DFT results

crystal, space group, case, method, frequency below which heat is carried (50%) [cm-1], frequency below which heat is carried (90%) [cm-1]
L12 VRh3, -, at a temperature of 600 K, DFT-r2SCAN, 135, 197
CoTeSe2, P21/m, at 300 K, r²SCAN+rVV10, 45, 144
ordered Cd0.75Zn0.25S, No. 215, at a temperature of 300 K, DFT-r2SCAN, 37, 76
CeSe2S, No. 11, at a temperature of 600 K, r²SCAN+rVV10, 37, 118
zuktamrurite (iron diphosphide), -, at a temperature of 600 K, DFT-r2SCAN, 203, 335
α-PbO2-type GeO2, Pbcn, at 600 K, DFT-r2SCAN, 114, 364
V2O5 (vanadium pentoxide), No. 12, at a temperature of 600 K, r²SCAN+rVV10, 87, 583
SrNiOS, No. 129, at a temperature of 300 K, DFT-r2SCAN, 68, 145
BiNiTaO6, No. 102, at a temperature of 600 K, r²SCAN+U, 61, 208
NaBa3TaS6, No. 167, at a temperature of 300 K, r²SCAN+rVV10, 34, 93
four-layer hexagonal barium ruthenate, -, at a temperature of 300 K, DFT-r2SCAN, 65, 219
Cu2ZnSnSe3S, No. 1, at a temperature of 300 K, DFT-r2SCAN, 28, 62
PtSeS, No. 156, at a temperature of 600 K, r²SCAN+rVV10, 76, 122
Y2NiRhO6, P21/c, at 600 K, r²SCAN+U, 61, 217
Cu2InAlSe2S2, C2, at 300 K, DFT-r2SCAN, 31, 55
Li2SrGeS4, I-42m, at 600 K, DFT-r2SCAN, 61, 180
PtIn8O8, No. 225, at a temperature of 600 K, DFT-r2SCAN, 44, 108
ordered CdTe0.5Se0.5, No. 156, at a temperature of 300 K, r²SCAN+rVV10, 24, 64
Na2PtO2, No. 71, at a temperature of 600 K, DFT-r2SCAN, 88, 198
anorpiment (arsenic trisulfide), No. 2, at a temperature of 300 K, r²SCAN+rVV10, 33, 142
HgBeTe2, No. 26, at a temperature of 300 K, r²SCAN+rVV10, 25, 90
InAlO3, No. 194, at a temperature of 600 K, DFT-r2SCAN, 95, 310
Ca3RhO6, R-3, at 300 K, DFT-r2SCAN, 65, 150
W3MoSe4S4, No. 156, at a temperature of 600 K, r²SCAN+rVV10, 92, 136